DFT results

crystal & system & method & remark & result \\
\hline
bare W(110) slab & C atom (bonded to 3 H and N; one of 2 alike) of intact adsorbed SiMe3(NMe2), adsorbate coverage of 0.88 per nm² & r²SCAN ΔSCF on r²SCAN+rVV10 geometries & not checked against measurements & C 1s BE shift from C attached to 3 H and one N in TMSDMA vapor, after addition of the adsorbate-free substrate's work function -0.50 eV; initial-state contribution to the C 1s core-level shift relative to C bonded to 3 H and N in gas-phase SiMe3(NMe2), with the work function of the adsorbate-free surface added 2.14 eV; core-hole screening contribution to the C 1s BE shift with respect to C bonded to 3 H and one N in the free Me3SiNMe2 molecule, with the pre-adsorption work function added -2.64 eV \\
surface-fluorinated monoclinic HfO$_2$(001) bearing 7.6 bridging fluorine atoms per square nanometer & C atom (in C3H9Si; bonded to 3 H and Si; C-Si 1.87 Å) of reacted SiMe3Cl (split into C3H9Si (on O) and Cl (on Hf)), adsorbate coverage of 0.95 per nm² & r²SCAN ΔSCF on r²SCAN+rVV10 geometries & not checked against measurements; one of several forms of this termination; the surface is metastable, as it has a lower form; other products may be lower & core-level shift (CLS) of C 1s relative to the C atom with 3 H and one Si as nearest neighbors in the free Me3SiCl molecule -0.50 eV; initial-state part of the C 1s shift (relative to C bonded to 3 H and Si in gaseous SiMe3Cl) 0.75 eV; final-state (screening) part of the C 1s shift (relative to C bonded to 3 H and Si in gaseous SiMe3Cl) -1.25 eV \\
Ru(0001) with one hcp-bound O atom per four top-layer Ru atoms (2×2 periodicity) & C atom (bonded to H, O and C) of intact adsorbed MeCHO, adsorbate coverage of 0.99 per nm² & RPBE ΔSCF on r²SCAN+rVV10 geometries & not checked against measurements & core-level C 1s binding-energy shift (relative to C bonded to H, O and C in gaseous MeCHO, after adding the adsorbate-free surface's work function) -3.45 eV \\
α-cristobalite SiO$_2$(101) with 4.9 Q³ silanols/nm² & C atom (in a molecule with no bond to the surface; bonded to 3 H and Si; one of 3 alike) of intact adsorbed SiMe3(NMe2), adsorbate coverage of 0.61 per nm² & PBEsol ΔSCF on r²SCAN+rVV10 geometries & not checked against measurements & C 1s BE shift referenced to C attached to 3 H and one Si in TMSDMA vapor 0.00 eV \\
bare (0001)-oriented β-Si$_3$N$_4$ surface & C atom (bonded to 3 H and N; 1.9 Å above the adsorbate-free surface's top heavy atom) of intact adsorbed SiMe3(NMe2), adsorbate coverage of 0.67 per nm² & PBEsol ΔSCF on r²SCAN+rVV10 geometries & not checked against measurements; the surface is metastable, as it has a lower form; at best metastable, as a reacted form is lower & C 1s BE shift referenced to C attached to 3 H and one N in TMSDMA vapor -0.21 eV \\
amorphous Al$_2$O$_3$ bearing 7.2 OH groups per square nanometer & C atom (bonded to 3 H and B; C-B 1.62 Å; one of 2 alike) of intact adsorbed BMe3, adsorbate coverage of 0.90 per nm² & PBEsol ΔSCF on r²SCAN+rVV10 geometries & not checked against measurements; one small patch, and a learned potential made the glass; the surface is metastable, as it has a lower form & core-level C 1s binding-energy shift (relative to C bonded to 3 H and B in gaseous BMe3) -1.66 eV \\
bare Mo(110) slab & C atom (in C3H9Si; bonded to 3 H and Si, and to Mo of the surface; one of 2 alike) of the adsorbed product of the step SiMe3(NMe2) → SiMe3* + NMe2*, adsorbate coverage of 0.89 per nm² & r²SCAN ΔSCF on r²SCAN+rVV10 geometries & not checked against measurements; the product may have lower forms & C 1s BE shift from C attached to 3 H and one Si in TMSDMA vapor, after addition of the adsorbate-free substrate's work function -1.06 eV; initial-state contribution to the C 1s core-level shift relative to C bonded to 3 H and Si in gas-phase SiMe3(NMe2), with the work function of the adsorbate-free surface added 1.76 eV; core-hole screening contribution to the C 1s BE shift with respect to C bonded to 3 H and one Si in the free Me3SiNMe2 molecule, with the pre-adsorption work function added -2.82 eV \\
bare Si(100), with buckled dimers (p(2×2)) & C atom (bonded to H, O and 2 C) of intact adsorbed AlMe2(OiPr), coverage 0.85 per nm² & PBEsol ΔSCF on r²SCAN+rVV10 geometries & not checked against measurements; at best metastable, as a reacted form is lower; less sure, as electrons probably drifted into a level that the hole pulls down & chemical shift of the C 1s binding energy against C with H, O and 2 C neighbours in a free dimethylaluminium isopropoxide (DMAI) molecule -0.19 eV \\
clean RuAl(110) & C atom (in C11H22HfN3; bonded to 2 C and Hf, and to Al and Ru of the surface) of reacted HfCp(NMe2)3 (split into C11H22HfN3 (on Al and Ru) and H (on Ru)), adsorbate coverage of 1.00 per nm² & RPBE ΔSCF on r²SCAN+rVV10 geometries & not checked against measurements; other products may be lower & core-level C 1s binding-energy shift (relative to C bonded to H, 2 C and Hf in gaseous HfCp(NMe2)3, after adding the adsorbate-free surface's work function) -1.50 eV \\
clean NiSi(010) surface (indexed in Pnma with b as the shortest axis) & C atom (in CO; bonded to O, and to Ni of the surface) of reacted Mo(CO)6 (split into C5MoO5 (on Ni and Si) and CO (on Ni)), adsorbate coverage of 0.89 per nm² & PBEsol ΔSCF on r²SCAN+rVV10 geometries & not checked against measurements; the thin slab distorts; the surface is metastable, as it has a lower form; other products may be lower & C 1s core-level shift (work function of the adsorbate-free surface added) with respect to C bound to O and Mo in gaseous molybdenum hexacarbonyl -2.34 eV \\
(111) surface of iridium with 25% of its fcc hollows occupied by oxygen in a 2×2 superstructure & C atom (in C5H4N; bonded to H and 2 C; one of 3 alike) of reacted pyridine (split into C5H4N (on Ir and O) and H (on Ir)), adsorbate coverage of 0.98 per nm² & PBEsol ΔSCF on r²SCAN+rVV10 geometries & not checked against measurements; other products may be lower & core-level C 1s binding-energy shift (relative to C bonded to H and 2 C in gaseous pyridine, 1.39 and 1.39 Å from its heavy neighbours, after adding the adsorbate-free surface's work function) -1.08 eV \\
clean TiN(100) & C atom (bonded to H and 2 C, and to Ti of the surface; one of 2 alike) of intact adsorbed benzaldehyde, adsorbate coverage of 0.86 per nm² & RPBE ΔSCF on r²SCAN+rVV10 geometries & not checked against measurements & core-level C 1s binding-energy shift (relative to C bonded to H and 2 C in gaseous benzaldehyde, 1.39 and 1.39 Å from its heavy neighbours, after adding the adsorbate-free surface's work function) -3.92 eV \\
bare Rh(111) & C atom (in C4H10AlO; bonded to 3 H and Al) of reacted AlMe2(OiPr) (split into C4H10AlO (on Rh) and CH3 (on Rh)), coverage 1.01 per nm² & PBEsol ΔSCF on r²SCAN+rVV10 geometries & not checked against measurements; other products may be lower & C 1s XPS chemical shift from C bound to 3 H and one Al in gas-phase (CH3)2AlOCH(CH3)2, with the work function of the surface before adsorption added -0.97 eV \\
sinoite (Si$_2$N$_2$O) & C–vacancy defect pair (C$_{\mathrm{N}}$–V$_{\mathrm{O}}$), charge -1, atom: C with 3 Si at 1.75 to 1.76 Å, part of the defect & PBEsol ΔSCF on r²SCAN geometries & such values missed their lab check & C 1s BE shift referenced to the carbon-on-nitrogen defect with charge -1 0.11 eV \\